Computed values

Compound & Symmetry & System & Functional & Remark & Result & observed \\
\hline
tetragonal In1 Li1 Sn1 Te4 & I-4, No. 82 & - & r2SCAN+rVV10 & - & density 5.22 g/cm^3; cohesive energy of the solid 3.01 eV atom⁻¹ & - \\
rhombohedral Ac1 H1 O1 & R-3m, No. 166 & - & r2SCAN+rVV10 & - & magnetic moment per atom 0.00 μB/atom & - \\
rhombohedral Ca2 Pd3 Si1 & R-3m, No. 166 & - & DFT (r2SCAN) & - & average volume per atom 18.2 Å3/atom & - \\
Ga3Po2Br5 & P1 & - & r2SCAN+rVV10 & - & enthalpy of formation -0.66 eV atom⁻¹ & - \\
CsKMo2S6 & P1 & - & DFT (r2SCAN) & - & density 3.24 g/cm^3; formation energy with respect to competing phases 91 meV atom⁻¹; cohesive energy of the solid 4.06 eV atom⁻¹ & - \\
orthorhombic Ba1 Ga1 O1 Sb1 & Pmn2$_1$, No. 31 & carriers: holes & a model fitted to full electron-phonon transport (PBEsol, on bands fitted to HSE06's, with spin-orbit coupling) & - & optimal orientation-averaged p-type S²σ from a model fitted to full e-ph matrix elements 11 μW/(cm K²) & - \\
KB5C & Pmc21 & - & DFT (r2SCAN) & - & enthalpy of formation -0.18 eV atom⁻¹ & - \\
cubic La3 N1 Sn1 & Pm-3m, No. 221 & - & DFT-PBEsol & - & resistivity of a square wire of width 8 nm at 300 K 52.0 μΩ-cm & - \\
tetragonal Be2 N2 Sr1 & I4/mcm, No. 140 & - & DFT (r2SCAN) & - & high-frequency relative permittivity 4.66; lowest optical phonon frequency 125 cm-1; ω$_{max}$(Γ) with LO–TO splitting 1093 cm-1; Pekar factor 1/ε$_∞$ − 1/ε_0 0.131 & - \\
monoclinic Ga2 Se6 Sr3 & C2/c, No. 15 & - & r2SCAN+rVV10 & - & calculated Kane energy E$_P$ of the lowest direct interband transition 0.00 eV & - \\
tetragonal Ni7 Zn9 & P4/mmm, No. 123 & - & DFT (r2SCAN) & - & density 8.77 g/cm^3; formation energy with respect to competing phases 19 meV atom⁻¹; cohesive energy of the solid 3.08 eV atom⁻¹; DOS(E$_F$) 0.37 per eV per atom & - \\
monoclinic C1 O5 Sb2 & Cc, No. 9 & - & r2SCAN+rVV10 & - & density 4.70 g/cm^3; formation energy with respect to competing phases 61 meV atom⁻¹ & - \\
cubic Sn1 Te1 Th2 & Fm-3m, No. 225 & - & r2SCAN+rVV10 & - & magnetic moment per atom 0.34 μB/atom & - \\
orthorhombic Na2 Nb4 O11 & Cmm2, No. 35 & - & DFT (r2SCAN) & - & magnetic moment per atom 0.00 μB/atom & - \\
KTlCl2 & Fm-3m & - & DFT (r2SCAN) & without LO-TO splitting & ω$_{max}$(Γ) 137 cm-1 & - \\
RbBiTi2O6 & Imm2 & - & DFT (LDA) & - & high-frequency relative permittivity 6.29; lowest zone-center optical phonon frequency 42 cm-1; ω$_{max}$(Γ) with LO–TO splitting 832 cm-1 & - \\
cubic Ca2 Cd1 In1 & Fm-3m, No. 225 & - & DFT (r2SCAN) & - & flat-surface absorptance averaged over the solar spectrum 35 %; −Re(ε)/Im(ε) at a wavelength of 555 nm 0.35; optical reflectivity at a wavelength of 555 nm 55 %; visible light transmittance of a film 10 nm thick 32 %; difference in %R between polarizations (λ = 555 nm) 0 points & - \\
MgCdSn2O6 & R3 & - & a calculation of effective masses (r2SCAN on HSE06's structure, without spin-orbit coupling) & - & ⟨m$_h$*⟩ 3.24 m_0; DOS effective mass of electrons m$_{de}$ 0.26 m_0; electron effective mass in the lightest direction 0.26 m_0; maximum directional electron effective mass 0.29 m_0; energy separation to the next conduction band at the CBM 3.82 eV; m*$_{DOS}$,h 6.04 m_0 & - \\
TiRh5Ir4 & R-3m & - & DFT (r2SCAN) & - & enthalpy of formation -0.32 eV atom⁻¹ & - \\
hexagonal Mo1 S4 Ta1 Tl2 & P-6m2, No. 187 & - & r2SCAN, from the optical spectrum & - & free-carrier plasma energy 4.13 eV & - \\
Sn3Se2S4 & C2/m & - & hybrid DFT (HSE06) & - & calculated bandgap energy 1.64 eV & - \\
monoclinic F1 O3 Sn1 Ta1 & Pc, No. 7 & - & r2SCAN+rVV10 & - & density 6.50 g/cm^3; cohesive energy of the solid 6.14 eV atom⁻¹ & - \\
monoclinic I1 Sb1 Se1 & C2/m, No. 12 & - & r2SCAN+rVV10 & - & density 5.34 g/cm^3; cohesive energy of the solid 2.66 eV atom⁻¹ & I1 Sb1 Se1 (Pnma): density 5.88 g/cm³ (298 K, X-ray) \\
Li2FeInO4 & Amm2 & - & DFT (r2SCAN) & - & average volume per atom 11.8 Å3/atom & - \\